NaCl(110) (Fm-3m)/BaSiN2(010) (Cmce) stack by r2SCAN+rVV10 => work of separation 0.388 J/m², shortest distance across 2.66 Å, interface dipole 1.29 eV
film of CuCl(110) (F-43m) on CdP2(100) (Pna2_1), fit 3 by r2SCAN+rVV10 with HSE06 band edges => valence offset (film less substrate) -0.247 eV, conduction offset (film less substrate) -0.000497 eV